First-principles data

PBEsol predicts that a (0001)-oriented Fe2Co3 surface (R-3m) (4.0 Å film) has a mean nearest-neighbour (NN) spacing of 2.279 Å, a slab thickness between the outermost nuclei of 2.951 Å and a minimum atomic pair distance r_min of 2.249 Å. r²SCAN gives a (311)-oriented surface of nickel digermanide (NiGe2) (Fm-3m) (8.5 Å film) a mean nearest-neighbour (NN) spacing of 2.394 Å, a slab thickness between the outermost nuclei of 7.498 Å and a minimum atomic pair distance r_min of 2.319 Å.